| compound | symmetry | theory | result |
|---|---|---|---|
| ordered Na3Ta0.5Nb0.5O8 | #5 | SevenNet-l3i5 (machine-learned potential) | formation energy per atom -1.33 eV/atom |
| Sr3Te2O9 | R-3c | HSE06@PBE | calculated band gap Eg 4.15 eV |
| CoAg intermetallic | #187 | MACE-MPA-0 (machine-learned potential) | lowest zone-centre optic mode frequency (negative when imaginary) 82.48 cm^-1 |
| SnSi5C6 | #156 | TPSS | calculated band gap Eg 0.69 eV |